First-principles data

Task: estimate the r2SCAN+rVV10 result for RuCp2 adsorbed on hydroxylated tetragonal SrTiO3(001), SrO-ended, with 3.3 OH that bridge two Sr and 3.3 lattice OH per nm² (coverage 0.83 per nm², intact) (remark: the real surface's reconstruction is left out; the surface is metastable, as it has a lower form).
Answer: minimum non-bonding separation of adsorbate H from surface Sr 3.08 Å and largest-magnitude change in Ru-C bond length on adsorption (signed) 0.020 Å